Calculations on the (001) surface of CaPb2O3 (Pnma) with r²SCAN yield a surface energy of 0.3 J/m².

With r²SCAN, we obtain for a (100)-oriented surface of orthorhombic SrYCuS3 (strontium yttrium copper sulfide) (Pnma, No. 62) a surface energy of 0.8 J/m².